First-principles data

Crystal & Symmetry & System & Theory & Remark & Result \\
\hline
a-SiO$_{2}$ with a surface OH coverage of 4.1 per nm² & - & reaction [C2H2N3]* + Mo(CO)6 → [C2H2N3]Mo(CO)5* + CO at a full inhibitor layer of 1,2,4-triazole (bound by triazole + OH* → C2H2N3* + H2O; 3.4 per nm²), less one molecule per cell,, surface cell area 1.45 nm², p = 10 Pa & transition-state theory on ωB97M-V//r²SCAN+rVV10 & not checked against measurements; from a constrained structure, not a true saddle; one patch of a glass that a learned potential made; the slab has a lower form; with estimated vibrations & log10 of the net rate per site in s⁻¹, ignoring competing reactions (150 °C) -10.1; log10 of the net rate per site in s⁻¹, ignoring competing reactions (250 °C) -8.2; log10 of the net rate per site in s⁻¹, ignoring competing reactions (350 °C) -7.0 \\
hydroxylated monoclinic ZrO2(-111), with 4.5 bridging OH per nm² & - & reaction MoCl5 → MoCl4* + Cl* at a full inhibitor layer of acetylacetone (enol) (bound by Hacac + OH* → C5H7O2* + H2O; 3.0 per nm²), less one molecule per cell,, 1.33 nm² cell & rev-vdW-DF2//r²SCAN+rVV10 & not checked against measurements; an unconfirmed saddle; the reference layer relaxed to a lower form & transition-state energy (relative to the separated reactants) -1.24 eV; shift of the transition-state energy by the inhibitor (inhibited less uninhibited surface, each at its best site) 1.24 eV \\
oxidation of the Si-Si bond in the silicon cluster model Si(OH)$_{3}$-SiH$_{3}$ by H$_{2}$O$_{2}$ in aqueous solution & - & reactants plus 4 explicit H2O, etchant conc. 1 M, multistep oxidative route & LC-ωPBE-D3(BJ)/SMD//B3LYP-D4 & this method missed its lab check & Gibbs energy of the reactant complex relative to the separated reactants (25 °C) 16.8 kJ/mol; Gibbs energy of the intermediate relative to the separated reactants (adduct, 25 °C) 73.8 kJ/mol; Gibbs energy of the second transition state relative to the separated reactants (Si-O forms, Si-Si breaks, O-O breaks and 2 H transfers, 25 °C) 113.7 kJ/mol; Gibbs energy of the product complex relative to the separated reactants (25 °C) -528.9 kJ/mol \\
K + Ba system (two neutral atoms in free space) & - & lowest electronic state found, unrestricted calculation & scalar-relativistic r²SCAN & - & expectation value of S² (1.2 Å apart) 3.79; expectation value of S² (1.3 Å apart) 3.76; expectation value of S² (1.4 Å apart) 3.76; expectation value of S² (1.5 Å apart) 0.76; expectation value of S² (1.6 Å apart) 0.76; expectation value of S² (1.8 Å apart) 0.76 \\
Rh(CH$_{2}$CHCH$_{2}$)$_{3}$* + O* → Rh(CH$_{2}$CHCH$_{2}$)$_{2}$* + CH$_{2}$CHCH$_{2}$O* on Rh(111) predosed to 5.1 O per nm² & - & cell cross-section 1.57 nm^2 & harmonic transition-state theory on rev-vdW-DF2 & this method missed its lab check on clean surfaces' barriers; the barrier may be too high, as the path starts above the reactants' lowest state; the barrier may be too low, as DFT didn't follow the whole path; DFT didn't follow the whole path; may be too fast, as any rise to the separated fragments isn't counted & log10 of the forward rate constant in s⁻¹ (200 °C, per site at unit coverages) -9.2; log10 of the forward rate constant in s⁻¹ (300 °C, per site at unit coverages) -5.4; log10 of the forward rate constant in s⁻¹ (400 °C, per site at unit coverages) -2.7 \\
amorphous Al$_{2}$O$_{3}$ capacitor with TiN(001) electrodes and 5.2 excess O atoms per nm² & - & Al atom (bonded to 1 H at 1.68 Å and 3 O at 1.74 to 1.80 Å; bonded to the added H; 2.8 Å into the amorphous Al2O3 from the electrode's outer plane) at H on O's site (1.8 Å into the amorphous Al2O3 from the electrode's outer plane) in a stack & LAK ΔSCF on r²SCAN geometries & atoms' shifts narrowly missed their lab check; one small model of the interface; the stack has a lower, rebuilt form; the frozen core made Al's shifts 12% off in test molecules & core-level Al 2p binding-energy shift (relative to the same atom without the defect) 0.08 eV \\
CaCu5-type LaCu$_{5}$ & P6/mmm & - & LAK & not checked against measurements & Fermi surface area summed over both spins 29.9 Å⁻²; mean Fermi velocity 5.43 ×10⁵ m/s; density of states at the Fermi level 0.620 states/(eV atom) \\
amorphous Al2O3 with 7.2 OH per nm² & - & reaction Mo(CO)6 → Mo(CO)5* + CO at a full inhibitor layer of hexanethiol (bound by HexSH + OH* → C6H13S* + H2O; 4.5 per nm²), 1.11 nm² cell, gas at 10 Pa & transition-state theory on ωB97M-V//r²SCAN+rVV10 & not checked against measurements; from a constrained structure, not a true saddle; one patch of a glass that a learned potential made; the final products' energy is unknown; the slab has a lower form; with estimated vibrations & log10 of the net rate per site in s⁻¹, ignoring competing reactions (150 °C) -56.4; log10 of the net rate per site in s⁻¹, ignoring competing reactions (250 °C) -45.7; log10 of the net rate per site in s⁻¹, ignoring competing reactions (350 °C) -38.4 \\
cyclo[C(CH$_{3}$)(SiI)CHCHCHCH]/PtSi(011), Si-terminated (axes b < a < c) & - & - & optB88-vdW//rev-vdW-DF2 & the same calculation in rev-vdW-DF2 missed its lab check & formation energy (against CH4(g), SiH4(g), HI(g) and H2(g)) 3.87 eV \\
Mn substitution for Si at the Σ11 (113)[1$\bar{1}$0] symmetric tilt GB in fluorite CoSi$_{2}$ & - & 1 solute atom per 0.94 nm² & RPBE & not checked against measurements; the fracture surfaces are metastable & Rice-Wang change in the work of separation per solute atom (negative if embrittling) (solute at its most stable site on either fracture surface) -0.81 eV \\
gaseous RhMe2 & - & name: dimethylrhodium & B2GP-PLYP-D3(BJ)//ωB97X-D3(BJ) & not checked against measurements & vertical ionization energy 8.07 eV; vertical electron affinity 1.01 eV; adiabatic electron affinity 1.08 eV; anion vertical detachment energy 1.06 eV \\
gas-phase dissociative electron attachment e⁻ + Hf(MeCp)Me → HfMe⁻ + MeCp & - & - & ωB97M-V//ωB97X-D3(BJ) & not checked against measurements; spin-contaminated & thermochemical threshold energy at 0 K 4.33 eV \\